DFT results

crystal & space group & method & average volume per atom [Å³ per atom] \\
\hline
Al2In2Sb3N & Cmm2, #35 & PBEsol & 25.4 \\